Computed values

formula; symmetry; system; method; N(E) within ~0.4 eV of EF [states/eV per atom]
Sc5P4O; I4, #79; tantalum substituting for scandium (13-fold site), 20% Ta-doped; SCAN; 0.431
intermetallic Ca2Rh3Zn; R-3m, #166; neutral zinc vacancy, periodic cell with 24 atoms; r²SCAN+D3(BJ)-ATM; 0.886
Ta2Co3Ni3Al4; I4/mmm; -; DFT-LDA; 0.669
niobium selenide (NbSe2); P6_3/mmc, #194; scandium substituting for niobium (site 2 of 2), 1 in every 12 substituted; GFN1-xTB (tight binding); 1.071
hexagonal TaB2; -; -; optB86b-vdW; 0.319
TiMo3S7Se; Pm, #6; neutral sulfur vacancy (site 4 of 7), periodic cell with 24 atoms; r2SCAN meta-GGA; 0.168
silver copper phosphide (AgCu5P); P4/mmm, #123; tellurium substituting for phosphorus, 1 in every 4 substituted; DFT (PBEsol); 0.345
zirconium titanium silicide (Zr2Ti3Si4); P2_1/c, #14; indium substituting for silicon (next to 1 Si, 5 Ti and 3 Zr), 1 in every 16 substituted; DFT (PBEsol); 0.646
YSi3; I4/mmm; Sc substituting for Y (17-fold site), 1 in 8; DFT (PBEsol); 0.381
intermetallic HfCuGa; P-62m, #189; -; r²SCAN+SOC; 0.297
Sn2Si4CGe5; R3, #146; neutral interstitial oxygen, periodic cell with 24 atoms; r2SCAN meta-GGA; 0.083
Al2NAs; Pmn2_1, #31; -; HSE06 hybrid DFT; 0.027
strontium palladium germanide (SrPdGe3); I4mm, #107; -; HSE06 hybrid DFT; 0.287
intermetallic LaY2In9; P4/mmm, #123; -; SCAN+rVV10; 0.421
scandium rhodium zinc boride (Sc2Rh5ZnB2); P4/mbm, #127; -; HSE06 hybrid DFT; 0.289
lanthanum rhodium phosphide (LaRhP); I4_1md, #109; yttrium substituting for lanthanum, 1 in every 10 substituted; HISS; 0.357
NiNb2S4Se2; -; freestanding sheet; BEEF-vdW; 0.200
intermetallic La2AgZn3Ga4; P-4m2, #115; neutral zinc vacancy (5-fold site), periodic cell with 30 atoms; r²SCAN+SOC; 0.425
intermetallic Ca2In8Sn; Cmmm, #65; -; DFT-LDA; 0.500
Ag4CuIn3; P3m1; neutral Ag vacancy (site 3 of 4), 32-atom cell; HISS; 0.245
cobalt sulfide (CoS); P-3m1, #164; iron substituting for cobalt, 1 in every 18 substituted; DFT (PBEsol); 0.786
indium gallium aluminum antimonide (InGaAlSb3); Amm2, #38; germanium substituting for aluminum, 1 in every 4 substituted; HSE06 hybrid DFT; 0.278
Zr4AsN2S; P-6m2, #187; neutral zirconium vacancy (site 1 of 2), periodic cell with 32 atoms; r2SCAN meta-GGA; 0.274
titanium antimonide (Ti3Sb); I4/mcm, #140; -; DFT-LDA; 1.093